First-principles data

A15 Zr₃Au
functional: DFT (PBE)
density of states within about 0.4 eV of the Fermi energy: 1.003 states/eV per atom

orthorhombic Mg₆SnAs (Amm2), neutral vacancy on the Mg sublattice (next to 10 Mg and 2 Sn), 32 atoms per supercell
functional: LAK
density of states within about 0.4 eV of the Fermi energy: 0.324 states/eV per atom

tetragonal Hf₄CN₂ (I4/mmm), B dopant on a N site, 1 out of 10
functional: DFT (r2SCAN)
density of states within about 0.4 eV of the Fermi energy: 0.411 states/eV per atom

monoclinic Ta₃Zr₂NbN₃ (Cm)
functional: DFT (PBEsol)
density of states within about 0.4 eV of the Fermi energy: 0.356 states/eV per atom
mixing energy relative to TaNbN and TaZrN in the P31m structure: -11.93 meV per atom